| compound | case | functional | remark | result |
|---|---|---|---|---|
| (0001)-oriented wurtzite Al0.67Sc0.33N between shorted (111)-oriented platinum electrodes | 8 cation planes thick, ordered alloy with zigzag chains of the rarer cation, fcc Pt strained to fit the film, abrupt single-domain model, with Ta in place of the metal of the electrode's first plane at its top interface | LDA on r²SCAN+rVV10 geometries | not checked against measurements; an electrode reconstructed | shift in the average of the top and bottom electron barriers on switching the polarization from down to up 0.26 eV; ΔE (P_up state minus P_down state) 2.46 J/m2 |
| tetragonal PbZr0.5Ti0.5O3(001) thin film (space group P4mm) with nickel (001) top and bottom electrodes shorted together | 16 cation planes thick, ending in (Zr,Ti)O2 below and PbO above, ordered alloy, fcc Ni strained to fit the film, single domain | r²SCAN+rVV10 | not checked against measurements; an interface reacted; carriers spilled into the film in r2SCAN+rVV10, so barriers and fields reflect a pinned band edge, not the interface | shift in the average of the top and bottom electron barriers on switching the polarization from down to up 0.88 eV; top electrode (TE) bias at which neither polarisation direction is energetically favoured (first-order approximation) 0.37 V |
| polar orthorhombic Hf0.5Zr0.5O2(111) thin film (space group Pca2_1) with rhodium (111) top and bottom electrodes shorted together | 6 cation planes thick, ordered alloy, fcc Rh strained to fit the film, abrupt single-domain model, polarization counted from cubic fluorite, with 1/2 F added for each outermost cation at its top interface | TASK on r²SCAN+rVV10 geometries | not checked against measurements; rough, as the potential in the film isn't linear | shift in the average of the top and bottom electron barriers on switching the polarization from down to up 0.27 eV |
| shorted capacitor of polar (Pca21) Hf0.5Zr0.5O2 (001) on Ti-ended TiN(111) and under Pd(111) | 8 cation planes thick, ordered alloy, rock-salt TiN and fcc Pd strained to fit the film, abrupt single-domain model, polarization counted from cubic fluorite | RPBE on r²SCAN+rVV10 geometries | not checked against measurements; the top electrode is strained by up to 5.4% | shift in the average of the top and bottom electron barriers on switching the polarization from down to up 0.97 eV; ΔE (P_up state minus P_down state) -1.96 J/m2 |